When bulk TaB2 (P6/mmm) is measured, the band gap is 0 eV (metallic, no gap). When a (11-20)-oriented hexagonal TaB2 surface (film thickness 4.6 Å) is calculated with rev-vdW-DF2, the calculated band gap is 0.00 eV.

When a (100)-oriented SnMg2SiN4 surface [I-4] (film thickness 9.4 Å) is calculated with optB88-vdW (remark: doubtful: it includes the strain energy of another functional's geometry), the surface energy is 2.95 J/m².

We ran LDA on Mo2WSn6 [C222] and found that its mean distance from W to its 10 nearest neighbours is 2.927 Å.

When a (11-20)-oriented ordered In0.5Ga0.5Bi surface [R-3m] (film thickness 6.4 Å) is calculated with PW91, the work function is 4.01 eV.

We ran GGA-PBEsol on a (11-20)-oriented wurtzite CuCl surface [P63mc] (film thickness 5.6 Å) and found that its surface energy is 0.00 J/m².

We ran PET-MAD-S 1.6 (machine-learned potential) on Al4CuPt [P4/mmm] and found that its volume is 16.7 Å³ per atom.

We ran PBE+D3(BJ) on an atomically thin sheet of ZrHfP2Cl2 [Pm] (1 layer thick) and found that its mean distance to the nearest neighbour is 2.562 Å, its height between the outermost atoms is 3.063 Å, its lattice constant a is 3.657 Å and its lattice constant b is 6.336 Å.

We ran r²SCAN on Au2LiNaGe2 [Imm2] and found that its density of states within about 0.4 eV of the Fermi level is 0.251 states/eV per atom.

We ran PET-OMat-S+D3(BJ) (machine-learned potential) on 3R-WSe2 [R3m] and found that its highest zone-centre vibration of the computed cell is 300.2 cm⁻¹.

When a (111)-oriented In3Lu surface [Pm-3m] (film thickness 10.3 Å) is calculated with GGA-PBE (remark: doubtful), the density of states within about 0.2 eV of the Fermi level is 0.467 states/eV per atom.

When an atomically thin sheet of SnTe2 is calculated with GGA-PBEsol, the calculated band gap is 0.00 eV.

We ran r²SCAN on SnZnO3 [C2/m] (remark: doubtful) and found that its hole mass (harmonic mean over directions) is 9.079 m_e.